{"compound": "VRuPtAu", "space_group": "Pmmm", "method": "r2SCAN+D3(BJ)-ATM", "remark": "doubtful", "magnetic moment per atom [μ_B/atom]": 0.1}
{"compound": "trigonal NaKPH", "space_group": "P3m1, no. 156", "method": "PBEsol", "elastic tensor component C13 [GPa]": 4.25, "elastic tensor component C33 [GPa]": 30.16, "elastic tensor component C44 [GPa]": 4.91, "VRH Poisson's ratio": 0.282, "aggregate compressional wave velocity VP [km s⁻¹]": 4.264, "vt (polycrystal) [km s⁻¹]": 2.350}
{"compound": "orthorhombic Al₆As₅Sb", "space_group": "C222, no. 21", "method": "GFN1-xTB (tight binding)", "B0 [GPa]": 68}
{"compound": "Cu2HgSnS4", "space_group": "I-42m", "system": "-1.6% uniaxial strain along [100]", "method": "r2SCAN", "V/N [Å^3/atom]": 21}
{"compound": "orthorhombic WSi", "space_group": "Amm2, no. 38", "method": "HSE06", "calculated bandgap [eV]": 0.0}
{"compound": "rhombohedral Ga₂RaBr₆", "space_group": "R3, no. 146", "method": "HSE06+D3(BJ)", "V/N [Å^3/atom]": 35}
{"compound": "Y2Ru2GeSi", "space_group": "P4mm", "system": "at 4 GPa", "method": "r2SCAN", "softest optical mode frequency at q = 0 (negative if unstable) [1/cm]": 132.8}
{"compound": "orthorhombic Sb₃AlP₃As", "space_group": "Amm2, no. 38", "method": "PET-MAD-S 1.6 (machine-learned potential)", "remark": "doubtful: it relaxed to a cell whose proportions differ from the given one's by over 8%", "E_form [eV atom⁻¹]": 0.0}